Computed values

[transition-state theory with Eckart tunneling on PW6B95-D3(BJ)//ωB97X-D3(BJ)] the gas-phase ligand exchange TaH2(CH3O)3 + AlH3 → TaH3(CH3O)2 + AlH2(CH3O) (remark: not checked against measurements; in ωB97M-V at 300 °C it's limited by collisions, so only an upper bound; overstated, as the saddle lies below the reactants; the pair may be trapped as a complex): log10 rate constant (cm3 molecule-1 s-1, 100 °C, high-P limit) = -9.5, log10 rate constant (cm3 molecule-1 s-1, 200 °C, high-P limit) = -9.4, log10 rate constant (cm3 molecule-1 s-1, 300 °C, high-P limit) = -9.4, log10 rate constant (cm3 molecule-1 s-1, 400 °C, high-P limit) = -9.3
[HSE06] polar orthorhombic HfO₂ (Pca2₁), titanium dopant on a hafnium site paired with a zirconium dopant on a hafnium site, charge -1, spin 1/2, about C1 symmetry, nucleus: O with 2 Hf at 2.02 to 2.10 Å and 1 Ti at 2.10 Å, 2.1 Å from the atom with the most spin (remark: the electron may be partly the host's own): isotropic part of the ¹⁷O hyperfine tensor = 3.04 MHz, anisotropic ¹⁷O hyperfine coupling constant b (A∥ = a + 2b) = -1.40 MHz, ¹⁷O quadrupole coupling constant = 1.55 MHz, EFG asymmetry parameter η = 0.55, net unpaired spin inside the atomic Voronoi polyhedron = 0.008 electrons, l = 1 component of the spin population in the atom's PAW sphere = -0.003 electrons
[DD-PBE0 on HSE06 geometries] MgO (Fm-3m), Sc on Mg's site next to a vacancy of Mg, charge 0, spin 1/2, about Cs symmetry, nucleus: Mg with 6 O at 2.01 to 2.22 Å, 2.22 Å from the atom with the most spin (remark: HSE06, which gave the structure, may spread the hole too far): e²qQ/h for ²⁵Mg = 6.81 MHz, net unpaired spin inside the atomic Voronoi polyhedron = 0.010 electrons
[optB88-vdW//rev-vdW-DF2] MoCp2Cl2 adsorbed on Mo(110) precovered with 11.4 H per nm², cell cross-section 1.75 nm^2 (remark: the same calculation in rev-vdW-DF2 missed its lab check on clean surfaces; an adsorbed state may be short-lived; it may split as it lands; it binds differently on the clean surface): change in adsorption energy relative to the clean surface (positive = weaker binding) = 0.71 eV
[r²SCAN] Mo1 Si2 (I4/mmm), (001) cleavage with Fe replacing Mo atoms at the fracture plane, C11b structure, 2.44 Fe per nm² or 1 per 4 primitive cells of the plane, neutral cell, cut between atomic planes 1.33 Å apart, with Si outermost on both sides, with Fe in the crystal before cleaving: QTAIM atomic charge q(Fe) = 0.03 e, nearest Fe–Si separation = 2.566 Å, magnetic moment on the Fe atom = 1.80 μB, length increase ΔL perpendicular to the sheet = -0.06 Å
[RPBE] Si3 W5 (I4/mcm), W₅Si₃-type, uniaxial tension along [100], other stress components relaxed (remark: not checked against measurements): engineering tensile strain at peak stress = 17.5 %
[ωB97M-V/SMD//B3LYP-D4] OH⁻-mediated Si-Si bond rupture of Si(OH)₃-SiH₂BH₃⁻ in aqueous solution, a cluster model of p-type (B-doped) Si, 3 additional explicit H₂O, etchant at 1 mol L⁻¹, associative reaction path (remark: this method missed its lab check; the change with temperature is unreliable; continuum solvation is poor at so high a charge): Gibbs energy of activation at 80 °C taken as the largest increase from the reactants or any preceding minimum = 89.3 kJ mol⁻¹, log₁₀(k_TST/s⁻¹) per bond (80 °C, [etchant] = 1 M) = -0.3
[LAK on r2SCAN geometries] amorphous Ga-Zn oxide (Ga:Zn = 1:1), O atom (bonded to 4 Zn; 2.67 Å from the defect) at interstitial H (charge -1; as H on metal; nearest metals Ga at 1.5 Å, Zn at 2.1 Å, Ga at 2.7 Å, Zn at 2.9 Å and Ga at 3.1 Å) (remark: such values missed their lab check; a learned potential made the glass; usually not the lowest form at this charge): electric quadrupole coupling constant C_Q of the O-17 nucleus = 3.10 MHz
[ωB97X-D3(BJ)] gaseous MnCp(CO)(SMe2)⁺, sextet, cation of: carbonyl(cyclopentadienyl)(dimethyl sulfide)manganese (remark: a ground state's spin is unsure): minimum center–ligand bond length r(Mn–C) = 2.312 Å, longest centre–ligand distance r_max(Mn–C) = 2.408 Å, Mn–S distance = 2.460 Å, angle subtended at Mn by C and the cyclopentadienyl ring centre = 122 degrees, ∠C–Mn–S = 99 degrees, ∠(Cp_cent–Mn–S) = 139 degrees
[PBEsol + non-self-consistent spin-orbit coupling on rescaled r2SCAN geometries] Nb3Al (Pm-3n) (remark: not checked against measurements): area-normalised bulk conductance in the ballistic limit ([010] direction, 300 K) = 0.904 ×10¹⁵ S/m²
[LDA] anatase TiO₂ supercell of 16 formula units with 1 Ti replaced by Al and 1 H added interstitially, relaxed to zero stress, lowest-energy configuration sampled, SG P1, axes as in ideal anatase, a ≤ b (remark: the same calculation in r2SCAN+rVV10 missed its lab check): proportion of the ionic dielectric response along c arising from the soft phonon = 0.24
[optB86b-vdW on r2SCAN geometries] Mo3 Si1 (Pm3̄n), Nb in solid solution, chemical potentials bounded by the elemental phases or spontaneous vacancy formation, competing compounds not considered (remark: the same calculation in r2SCAN missed its lab check): activation energy for Mo-vacancy-mediated diffusion at equilibrium under Mo-rich conditions, referenced to the most stable site = 5.23 eV, equilibrium Ea for Mo-vacancy-assisted diffusion from the ground-state site, Si-rich = 4.82 eV
[HSE06 on r2SCAN+rVV10 geometries] yttrium and phosphorus co-doped tetragonal-phase HfO₂ (P42/nmc), at 6.25% and 6.25% of cation sites, respectively, fully relaxed, single Hf₂₈Y₂P₂O₆₄ SQS (remark: not checked against measurements; the tetragonal cell is distorted, and is tetragonal only on average): theoretical bandgap energy (counting any defect levels) = 6.20 eV
[HSE06-D3(BJ)//r2SCAN+rVV10] β phase of the clean GaAs(001)-c(4×4) surface, reaction AsH2C(CH3)3(g) → AsHC(CH3)3* + H* (dissociative adsorption) at the two atoms of one dimer (bare As and bare As), middle dimer in its block, cell area 1.28 nm² (remark: r2SCAN+rVV10 missed its lab check on barriers; other bonds change too): Ea,rev = 0.88 eV
[optB88-vdW//rev-vdW-DF2] reaction Ni(CH2CHCH2)(Cp)* → Ni(CH2CHCH2)* + (Cp)* on Ni/Si-terminated NiSi(010) (axes b < a < c) (remark: this method puts whole depositions too far uphill): ΔE of reaction with adsorbates at infinite separation = -1.74 eV
[PBEsol ΔSCF on r2SCAN geometries] β-Ga₂O₃ (C2/m), calcium dopant on a gallium site paired with the oxygen vacancy, charge -1, on the O site with 3 Ga at 1.84 to 1.94 Å and the Ga site with 6 O at 1.94 to 2.07 Å, atom: Ca with 5 O at 2.20 to 2.29 Å, part of the defect (remark: such values missed their lab check, which had only other elements): Ca 2p core-level binding energy shift relative to substitutional Ca on the Ga site in charge state -1 = 0.55 eV
[r²SCAN] adsorbate-free amorphous Al₂O₃, one impact of a neutral 50 eV Ar atom, perpendicular impact, aimed 0.79 Å laterally from an O atom lying 0.6 Å beneath the top and 0.88 Å from an Al atom 1.2 Å beneath the top, 0 K slab (remark: not checked against measurements; one trajectory, not a mean; a learned potential made the glass): residual energy change ΔE (relaxed slab and departed species at rest minus unperturbed slab and free projectile) = 1.46 eV
[r²SCAN] interstitial O₂ molecule in a-InZnO with In:Zn = 1:5, at a site beside a void where it rests at charge 0 as a triplet O2 molecule, with O bonded to Zn at 2.33 Å, Zn at 2.38 Å, Zn at 2.41 Å, and O bonded to Zn at 2.23 Å, Zn at 2.45 Å (remark: a learned potential made the glass; not checked against measurements, and a related check on crystals missed; one site in one model; in a larger cell the conduction band may take its electrons): (-2/-1) level's depth below the conduction band minimum = -0.03 eV
[r2SCAN+rVV10//rev-vdW-DF2] dissociation of adsorbed PtI into adsorbed Pt and I on Pt(111) (remark: this method puts whole depositions too far uphill): ΔE of reaction with adsorbates at infinite separation = 0.01 eV
[rev-vdW-DF2//r2SCAN+rVV10] LaCl₃(101̄0) facet, reaction La* + Cl* + C2H6(g) → La(C2H5)* + HCl(g) at a top La atom (originally bonded to 8 Cl), 1.96 nm^2 surface supercell (remark: not checked against measurements): ligand uptake energy (negative = exothermic) = 2.76 eV
[r2SCAN+rVV10] polar orthorhombic (Pca21) HfO2 with Tb on 12.5% of the cation sites and compensating vacancies on 3.12% of the O sites, stress-free, one quasi-random Hf28Tb4O62 cell, uniform polarization reversal through the tetragonal structure (remark: this method missed its lab check; real films switch at far lower fields): intrinsic Ec from the steepest slope of the path (forward) = 9.7 MV/cm, backward intrinsic coercive field (maximum-slope estimate from the switching path) = 2.2 MV/cm
[ωB97M-V//r2SCAN+rVV10] BaF₂(111) facet, reaction Ba* + F* + HCOOH(g) → Ba(HCOO)* + HF(g) at a top Ba atom (originally bonded to 7 F), 1.48 nm^2 surface supercell (remark: not checked against measurements): ligand uptake energy (negative = exothermic) = 0.17 eV
[rev-vdW-DF2] reaction Si3H8* → SiH3SiH2SiH2* + H* on Si-terminated MnP-type RhSi(011) (axes b < a < c) precovered with 4.4 PF3 per nm², cell cross-section 1.58 nm^2 (remark: this method missed its lab check on clean surfaces' barriers; it may split as it lands; the saddle has no imaginary mode on a rigid slab): activation barrier relative to the adsorbed reactant = 0.04 eV
[ωB97M-V/SMD//B3LYP-D4 with 12 explicit outer waters and a learned potential's vibrations] aqueous conversion of [VF(OH)2(H2O)3] (octahedral, triplet) to [VF(OH)2(H2O)2] (trigonal bipyramidal, triplet), mass-balanced with liquid-phase water (remark: not checked against measurements; unsure by about 10 kJ/mol): standard free energy change ΔG° at 25 °C = 5.0 kJ mol⁻¹
[HSE06 ΔSCF on r2SCAN geometries] cubic Y₂O₃, aluminum dopant on an yttrium site paired with a nitrogen dopant on an oxygen site, charge +3, on the Y site with 6 O at 2.25 to 2.33 Å, atom: Y with 5 O at 2.15 to 2.31 Å and 1 N at 2.65 Å, 2.4 Å from the defect (remark: such values missed their lab check, which had only other elements): Y 3d XPS chemical shift vs. the equivalent site in the defect-free crystal = 1.04 eV, ΔEB(Y 3d) relative to the perfect-crystal Y site average = 1.02 eV
[RPBE//rev-vdW-DF2] AlH₃(N(CH₃)₃)(a) → AlH₂(N(CH₃)₃)(a) + H(a) over Ru (0001) at a F precoverage of 11.8 per nm², cell cross-section 1.02 nm^2 (remark: the saddle has no imaginary mode on a rigid slab; any barrier to entering the layer is left out; the saddle is mainly another motion than the bond's breaking): apparent activation barrier, referenced to the gas-phase reactant = -3.09 eV
[r2SCAN+rVV10] amorphous InGaZnO₄ with 6.9 OH/nm², reaction O-H* + O-Ta(NtBu)(NEt2)2* → (O)2Ta(NtBu)(NEt2)* + HNEt2 (later ligand exchange; following O-H* + Ta(NtBu)(NEt2)3 → O-Ta(NtBu)(NEt2)2* + HNEt2; the grafted Ta is bonded to two O of the surface), periodic surface cell, 1.16 nm² (remark: one patch of a glass that a learned potential made): QTAIM (Bader) charge of the reacting O atom at the transition state = -1.26 e, QTAIM (Bader) charge of the reacting Ga atom at the transition state = 1.90 e, QTAIM (Bader) charge of the reacting H atom at the transition state = 0.56 e, QTAIM (Bader) charge of the reacting Ta atom at the transition state = 2.60 e, QTAIM (Bader) charge of the reacting N atom at the transition state = -1.21 e
[HSE06] substrate-free 1L-GaTe with one adsorbed Al atom (remark: the same atoms are lower as another defect; not checked against measurements): E_f(q = 0), μ_Al = μ(fcc Al) = 2.54 eV
[PBEsol + Kubo-Greenwood] amorphous Ni45Al30N25, melt-quenched, begun with parallel moments, atoms at rest, two spin channels in parallel (remark: this method missed its lab check on glasses; spin mixing could raise it; the true value may be far higher, owing to localization; its elements have begun to separate, so it may depend on the cell's size; a learned potential made the glass): residual (temperature-independent) part of the resistivity = 280 μΩ cm
[HSE06 on r2SCAN geometries] Mo_i in a-SiCN:H ([H] = 21 at.%), energetically preferred site of each cell, arithmetic mean over cells (remark: not checked against measurements; the glass is a bond-switching model; the guest binds to a flaw of the glass in some cells; inside a band): (+3/+4) level relative to the valence band maximum = -0.62 eV
[r²SCAN] amorphous InGaZnO_x (In/Ga/Zn molar ratio 3/2/1), O atom (bonded to 2 In, 1 Ga and 1 Zn; 3.95 Å from the defect) at an O vacancy holding one H (charge -1; as H on metal; the missing O was bonded to 2 In and 1 Ga; nearest metals In at 1.9 Å, In at 2.1 Å, Ga at 2.4 Å, Ga at 3.3 Å and Ga at 3.4 Å) (remark: such values missed their lab check; a learned potential made the glass; it may ionize in a larger cell; metals trap two of the electrons, and in HSE06 such forms are almost never as stable as charge +1): electric quadrupole coupling constant C_Q of the O-17 nucleus = -2.87 MHz, EFG asymmetry parameter η = 0.36
[HSE06 on r2SCAN geometries] amorphous In-Ga-Zn oxide (In:Ga:Zn = 1:1:4), In atom (bonded to 4 O; to 5 O without the defect; 2.14 Å from the defect) at an O vacancy (charge 0; the missing O was bonded to 1 In, 1 Ga and 2 Zn; nearest metals Ga at 1.6 Å, Zn at 1.7 Å, In at 2.1 Å, Zn at 2.6 Å and Ga at 3.3 Å) (remark: such values missed their lab check, which had only other elements; a learned potential made the glass): indium-115 quadrupolar coupling C_Q = 234 MHz